DFT results

orthorhombic TiPtSiGe [Pmn2₁], under uniaxial strain of +2% in the [100] direction / PET-OMat-S (machine-learned potential) / energy relative to the unstrained cell: 1.277 meV/atom / uniaxial stress, positive in tension: 1.314 GPa
Pt₃TeS₂Se₃, nanosheet, -2% in-plane biaxial strain / LDA / energy relative to the unstrained cell: 10.55 meV/atom / mean in-plane stress, positive in tension: -2.060 N/m
SnSiGe2 [P3m1], +1.5% biaxial strain in the (0001) plane, other dimensions held / GFN1-xTB (tight binding) / energy relative to the unstrained cell: 4.455 meV/atom / mean in-plane stress, positive in tension: 1.868 GPa
Ni4GeSi [Pmmn], -0.8% uniaxial strain along [010] / MACE-MPA-0 (machine-learned potential) / energy relative to the unstrained cell: 0.622 meV/atom / uniaxial stress, positive in tension: -2.199 GPa
monoclinic ordered Hf₀.₂₅Ti₀.₇₅N [C2/m], +4.5% biaxial strain in (001), no Poisson relaxation / PET-OMat-S (machine-learned potential) / energy relative to the unstrained cell: 70.04 meV/atom / mean in-plane stress, positive in tension: 22.15 GPa
orthorhombic CsPbBr₃ [Pnma], under uniaxial strain of +1% in the [100] direction / MACE-MPA-0+D3(BJ) (machine-learned potential) / energy relative to the unstrained cell: 0.136 meV/atom / uniaxial stress, positive in tension: 0.113 GPa
cubic Sr₂HfTiO₆ [Fm3̄m], +2.4% equibiaxial strain in (111) / PBE (remark: doubtful) / energy relative to the unstrained cell: 14.07 meV/atom
rutile HfO₂, -1.5% equibiaxial strain in (001) / PET-OMat-S (machine-learned potential) / energy relative to the unstrained cell: 6.606 meV/atom / mean in-plane stress, positive in tension: -5.634 GPa
orthorhombic ZnSiN₂ [Pna2₁], -0.5% equibiaxial strain in (001) / PBEsol / energy relative to the unstrained cell: 0.906 meV/atom / mean in-plane stress, positive in tension: -2.338 GPa
monoclinic GaAlNP [Cm], -2% equibiaxial strain in (010) / PET-MAD-S 1.6 (machine-learned potential) / energy relative to the unstrained cell: 9.176 meV/atom / mean in-plane stress, positive in tension: -4.959 GPa
rhombohedral Li₂TaNbO₆ [R3], under uniaxial strain of +2.4% in the [11̄00] direction / PBEsol / energy relative to the unstrained cell: 3.084 meV/atom / uniaxial stress, positive in tension: 4.243 GPa
monoclinic Ta₂Nb₂AsP₃ [Cm], -2.4% equibiaxial strain in (010) / PET-MAD-S 1.6 (machine-learned potential) / energy relative to the unstrained cell: 18.30 meV/atom / mean in-plane stress, positive in tension: -7.832 GPa
orthorhombic WTiV₂Si₄ [Pmm2], -2.25% biaxial strain in (100), no Poisson relaxation / MACE-MPA-0 (machine-learned potential) / energy relative to the unstrained cell: 18.03 meV/atom / mean in-plane stress, positive in tension: -9.051 GPa
cubic ordered CdS₀.₇₅Se₀.₂₅ [P4̄3m], uniaxial ε_[110] = +2%, ε_⊥ = 0 / Stillinger-Weber (force field) / energy relative to the unstrained cell: 3.508 meV/atom / uniaxial stress, positive in tension: 2.174 GPa
trigonal Mo₄S₄SeTe₃ [P3m1], +0.5% equibiaxial strain in (0001) / rev-vdW-DF2 / energy relative to the unstrained cell: 0.629 meV/atom / mean in-plane stress, positive in tension: 1.075 GPa
orthorhombic ordered Hf₀.₂₅Ti₀.₇₅O₂ [C222], +3% equibiaxial strain in (100) / PBEsol / energy relative to the unstrained cell: 13.06 meV/atom / mean in-plane stress, positive in tension: 5.991 GPa